We ran r²SCAN on the (100) surface of DyMoO4Cl (C2/m) (ending in O over Cl and Mo) (remark: 4f levels left out) and found that its calculated electronic band gap of the surface is 2.29 eV.
When cubic GeMg2(110) surface (GeMg2-terminated, with GeMg2 beneath) is calculated with r²SCAN, the calculated electronic band gap of the surface is 0.44 eV.
We ran r²SCAN on BCaO4Sc(110) surface (Pnma) (terminated by half a layer of O, with O beneath) and found that its calculated electronic band gap of the surface is 4.48 eV.
When pyrochlore Dy2O7Sn2(110) surface (terminated by half a layer of O, with half a layer of DySn, half a layer of O and DySnO3 beneath) is calculated with r²SCAN (remark: 4f levels left out), the calculated electronic band gap of the surface is 2.62 eV.
We ran r²SCAN on Ag3MnS8Sc3(0001) surface (R-3m) (terminated by half a layer of Ag, with 4 S beneath) and found that its calculated electronic band gap of the surface is 0.23 eV.
When NaRbS(100) surface (P4/nmm) (terminated by half a layer of NaRbS, with NaRbS beneath) is calculated with r2SCAN+rVV10, the calculated electronic band gap of the surface is 1.69 eV.
We ran r²SCAN on B2CaO8Si2(001) surface (P-1) (O-terminated, with O and O beneath) and found that its calculated electronic band gap of the surface is 4.62 eV.
We ran r²SCAN on BeMgO2(100) surface (Pna2_1) (MgO-terminated, with Be beneath) and found that its calculated electronic band gap of the surface is 4.46 eV.
We ran r2SCAN+rVV10 on O5V2(001) surface (Pnma) (V-terminated, with 2 O (out of VO2), O, V (out of VO2) and 2 O beneath) and found that its calculated electronic band gap of the surface is 2.76 eV.
We ran r²SCAN on the (001) surface of BaCa(CO3)2 (P21/m) (ending in O over C) and found that its calculated electronic band gap of the surface is 4.45 eV.
When As4Ca3Cu2Mg2(0001) surface (P-3m1) (Mg-terminated, with As beneath) is calculated with r²SCAN, the calculated electronic band gap of the surface is 0.57 eV.
We ran r2SCAN+rVV10 on the (10-14) surface of TlSmSe2 (R-3m) (ending in Se over TlSm) (remark: 4f levels left out) and found that its calculated electronic band gap of the surface is 1.35 eV.